Computed values

According to LAK on r2SCAN geometries, a Zn atom (bonded to 4 O; 2.70 Å from the defect) at interstitial H (charge -1; as a hydroxyl; nearest metals In at 2.5 Å, In at 2.7 Å, Zn at 2.7 Å, In at 2.7 Å and In at 2.9 Å) in low-density a-InGaZnO$_4$ (ρ = 5.53 g/cm³) (remark: such values missed their lab check; a learned potential made the glass; metals trap two of the electrons, and in HSE06 such forms are almost never as stable as charge +1; includes a lasting rearrangement of the glass) has a quadrupole coupling C_Q of ⁶⁷Zn of 22.8 MHz.